monoclinic In₂Ca₃As₄ in C2/m; DFT-HSE06; average bond length from Ca to its 5 closest atoms: 3.019 Å